{"compound": "Y3Sc2AlN6", "space_group": "P3m1", "system": "neutral antisite yttrium on the scandium sublattice (Y_Sc) (site 2 of 2), 36-site supercell", "method": "DFT-PBE", "mean outward NN displacement Δr around the defect [angstrom]": 0.064, "maximum atomic displacement in the host lattice [angstrom]": 0.066}
{"compound": "Cu2Bi2Al2S3Cl8", "space_group": "P6_3/m", "system": "freestanding sheet, 1 layer thick", "method": "vdW-DF-C09", "theoretical band-gap energy [eV]": 1.44}
{"compound": "SnSi2CGe2", "space_group": "Imm2", "method": "PET-OMat-S (machine-learned potential)", "E_f [eV per atom]": 0.35}
{"compound": "LiAg", "space_group": "R-3m", "method": "PET-OMat-S (machine-learned potential)", "shear modulus (VRH average) [GPa]": 11.90, "VRH-averaged elastic modulus E [GPa]": 32.43, "C11 [GPa]": 43.28, "C12 [GPa]": 37.59, "C44 [GPa]": 27.51, "Hill-averaged Poisson ratio": 0.363}
{"compound": "Li2AgAu5", "space_group": "C222", "method": "DFT (LDA)", "average volume per atom [A^3/atom]": 15.5}
{"compound": "Rb2KAsClF5", "space_group": "I4mm", "method": "DFT-r2SCAN", "remark": "doubtful: the cell and its end members may not have kept one structure", "E_mix (ref. Rb2KAsF6 and Rb2KAsCl6, both Fm-3m) [meV atom⁻¹]": -36.62}
{"compound": "VRuN", "space_group": "I-4m2", "system": "oxygen dopant on a nitrogen site (O_N) (next to 2 Ru and 4 V), 1 of 10 replaced", "method": "DFT-PBE", "DOS within ~0.4 eV of E_F [states/eV per atom]": 0.815}
{"compound": "TiTaNbC3", "space_group": "P3m1", "system": "neutral antisite niobium on the titanium sublattice (Nb_Ti), 24-site supercell", "method": "MS2", "DOS within ~0.4 eV of E_F [states/eV per atom]": 0.330}
{"compound": "W4Se5Te3", "space_group": "P1", "system": "neutral antisite selenium on the tellurium sublattice (Se_Te) (site 1 of 3), 24-atom host supercell, chemical potentials taken from the elemental phases", "method": "PET-MAD-S 1.6 (machine-learned potential)", "remark": "doubtful: it includes the strain energy of another functional's geometry", "defect formation energy [eV]": -0.78}
{"compound": "Li2TaNbO6", "space_group": "R3", "method": "DFT-PBEsol", "elastic Debye temperature θ_D [K]": 388.9}
{"compound": "NiPt(11-20) surface", "space_group": "P-6m2", "system": "d_slab = 5.4 Å", "method": "DFT-PBEsol", "DOS within ~0.2 eV of E_F [states/eV per atom]": 1.844, "spin polarization near the Fermi level [%]": -61.92, "largest local spin magnetic moment μ_spin [Bohr magnetons]": 0.854}
{"compound": "Bi5SbTe9", "space_group": "Cm", "system": "freestanding sheet, 2-layer", "method": "PET-OMat-S+D3(BJ) (machine-learned potential)", "cleavage energy [J m-2]": 0.40}
{"compound": "SrFeNO2", "space_group": "P4/mmm", "system": "carbon dopant on a nitrogen site (C_N), 25% C doping", "method": "DFT-PBE", "a-axis length [angstrom]": 4.002, "c lattice constant [angstrom]": 3.618, "mean dopant–neighbour distance over the 2 closest atoms [angstrom]": 1.793, "ΔV_atom/V_atom [%]": 0.894}
{"compound": "MgCuO3(0001) surface", "space_group": "R-3", "system": "d_slab = 9.1 Å", "method": "DFT-PBE", "EA [eV]": 7.28}
{"compound": "GaAl5As6", "space_group": "Pmm2", "method": "DFT-r2SCAN", "a-axis length [angstrom]": 4.014, "lattice constant b [angstrom]": 12.05, "c lattice constant [angstrom]": 5.672}
{"compound": "Cs4Pb4BrCl11", "space_group": "Pm", "method": "DFT (LDA)", "E_f [eV per atom]": -1.69}
{"compound": "trigonal Te", "space_group": "P3_221", "system": "neutral vacancy (V_Te), 27-site supercell", "method": "PBE+D3(BJ)", "mean outward NN displacement Δr around the defect [angstrom]": -0.216, "maximum atomic displacement in the host lattice [angstrom]": 0.227}
{"compound": "C40 TaSi2(0001) surface", "space_group": "P6_422", "system": "d_slab = 4.4 Å", "method": "r²SCAN+rVV10", "theoretical band-gap energy [eV]": 0.00, "observed": "bulk TaSi2 (P6222): band gap 0 eV (a metal, no gap)"}
{"compound": "MgCdZnTe3", "space_group": "P3m1", "system": "(11-20) surface, 9.1 Å film", "method": "DFT-PBE", "theoretical E_g (direct) [eV]": 1.790}
{"compound": "Bi2Se3", "space_group": "Pnma", "system": "(100) surface, 5.8 Å film", "method": "DFT-PBE", "IP [eV]": 5.52}
{"compound": "ZrRuSi2(0 1 0) surface", "space_group": "Pmc2_1", "system": "d_slab = 14.1 Å", "method": "DFT-r2SCAN", "DOS within ~0.2 eV of E_F [states/eV per atom]": 0.578}
{"compound": "TaNbO5", "space_group": "Pm", "system": "Mo substituting for Ta, 1 in 4", "method": "revPBE", "remark": "doubtful", "substitution energy [eV]": 3.68}
{"compound": "GeSiO4(1 1 0) surface", "space_group": "C222_1", "system": "d_slab = 5.0 Å", "method": "DFT-PBEsol", "nearest-neighbor distance averaged over all atoms [angstrom]": 1.661, "film thickness (nucleus to nucleus) [angstrom]": 2.349, "shortest interatomic distance [angstrom]": 1.627}
{"compound": "Ru2Pt2NiAl5", "space_group": "P4mm", "method": "MACE-MPA-0 (machine-learned potential)", "E_f [eV per atom]": -0.80}